Calculated properties

Crystal, System, Method, Remark, Minimum N–Ti interatomic distance [Å]
N at one Ti site 0.2 Å deep in the TiN(100) slab, relaxed N position: off-site, rev-vdW-DF2, "metastable, as the impurity lies over 1 eV lower away from the site", 2.15